Calculated properties

formula & case & method & remark & result \\
\hline
Mo(PF2)2(PF3)2 adsorbate on Mo(110) & - & r2SCAN+rVV10//rev-vdW-DF2 & the same calculation in rev-vdW-DF2 missed its lab check; some starts fell apart, so it may be short-lived & formation energy ΔEf with respect to solid molybdenum and gaseous HF, PH3 and H2 -10.94 eV \\
Cl occupying the oxygen site in a-InGaZnO4 & at an O site originally bonded to Ga at 1.83 Å, In at 2.11 Å, In at 2.18 Å, In at 2.27 Å, Fermi level at the conduction band minimum, against ½Cl2 and ½O2 & HSE06 (relaxed in HSE06) & a learned potential made the glass; not checked against measurements; one site in one model; the ion has left its site, so it's more like an interstitial near a neutral vacancy; includes a lasting rearrangement of the glass & ΔEf (charge -1) 2.47 eV \\
CNC(CH3)NC adsorbate on Ru(10-15) & - & rev-vdW-DF2 & this method missed its lab check & formation energy relative to CH4(g), NH3(g) and H2(g) 4.03 eV \\